{"compound": "LuCo2P2(102) surface", "space_group": "I4/mmm", "method": "r2SCAN meta-GGA", "vacuum work function [eV]": 4.22}
{"compound": "K5Th4Ir12Si12", "space_group": "Cmmm", "method": "r2SCAN+rVV10", "formation energy [eV per atom]": -0.85}
{"compound": "Ca6CoCr5O24", "space_group": "I-4m2", "method": "r2SCAN+U", "formation energy [eV per atom]": -2.26}
{"compound": "PdHfTi2S6(11-26) surface", "space_group": "R-3", "method": "r2SCAN meta-GGA", "surface energy σ [J/m²]": 0.50}